the SiO$_{2}$ model cluster Si(OH)F$_{2}$-OSiH$_{3}$ at the second transition state of its silicon–oxygen bond scission by HF in aqueous medium (3 further explicit waters, etchant at 1 mol/L, associative path; at this point: H transfer) was studied in ωB97M-V/SMD//B3LYP-D4, where its Si-O Wiberg bond order (bond to the leaving group) equals 0.44, its IAO charge on the central Si atom equals 2.02 e and its intrinsic atomic orbital (IAO) charge of the departing oxygen equals -0.90 e.

The reaction Hf(NMe2)4 → Hf(NMe2)3* + NMe2* (Hf(NMe2)4 = tetrakis(dimethylamido)hafnium) at a full inhibitor layer of 3-hexyne (bound by hexyne + H* → C6H11*; 2.8 per nm²) on Cu2O(100) with 5.6 bridging OH per nm² (a model of copper's native oxide) (1.43 nm² cell) was studied in rev-vdW-DF2//r²SCAN+rVV10 (remark: not checked against measurements; a product has no bond to the surface, and might desorb; a surface atom is drawn up, over an unknown barrier), where its energy of the adsorbed products relative to the separated reactants equals 0.79 eV.

an intermediate in the gas-phase formation of WH(CH$_{3}$)(CO)$_{5}$ from W(CO)$_{5}$ and CH$_{4}$ via oxidative addition (singlet, not on the pathway, new bonds present alongside those to be cleaved) was studied in ωB97X-D3(BJ), where its C–H separation for the bond that undergoes scission in the reaction equals 1.12 Å, its C–H Mayer BO (bond cleaved in the reaction) equals 0.88, its separation of the tungsten and carbon atoms between which the reaction forms a bond equals 2.76 Å, its Mayer bond order (MBO) of the W–C bond created during the reaction equals 0.20, its separation of the tungsten and hydrogen atoms between which the reaction forms a bond equals 2.19 Å and its Mayer bond order (MBO) of the W–H bond created during the reaction equals 0.11.

the gas-phase dissociative electron attachment e⁻ + CF3CF2CHF2 → CHF2CF2⁻ + CF3 (parent molecule: 1,1,1,2,2,3,3-heptafluoropropane) was studied in r²SCAN-D4//ωB97X-D3(BJ) (remark: not checked against measurements), where its thermochemical reaction threshold ΔE(0 K) equals 2.26 eV.

P on O's site in α-quartz GeO2 (P3121) was studied in r2SCAN meta-GGA, where its Bader charge on P for defect charge state q = +5 equals 2.71 e, its Bader charge on P for defect charge state q = +4 equals 2.81 e, its Bader charge on P for defect charge state q = +3 equals 1.84 e, its Bader charge on P for defect charge state q = +1 equals 0.83 e, its Bader charge on P for defect charge state q = 0 equals -0.26 e and its Bader charge on P for defect charge state q = -1 equals -0.61 e.

Within DFT (PBEsol), vacancy-assisted diffusion of substitutional Cu on Rh sites in Rh (Fm$\bar{3}$m, #225) (path: the lowest for long-range travel) is found to have an E$_{m}$ of 1.75 eV.

the gas-phase reaction HfCl3(OMe) → HfCl2(OMe) + Cl was studied in ωB97M(2)//PBE0-D3(BJ) (remark: not checked against measurements), where its ΔH$_{diss}$(298 K) of the bond equals 508.8 kJ mol⁻¹.

Within ωB97M-V//PBE0-D3(BJ), the gas-phase reaction As(iPr)3 → As(iPr)2 + iPr is found to have a ΔH$_{diss}$(298 K) of the bond of 240.8 kJ mol⁻¹, a G(products) − G(reactants) at 298 K and 1 bar of 179 kJ mol⁻¹, a G(products) − G(reactants) at 500 K and 1 bar of 137 kJ mol⁻¹ and a G(products) − G(reactants) at 700 K and 1 bar of 95 kJ mol⁻¹.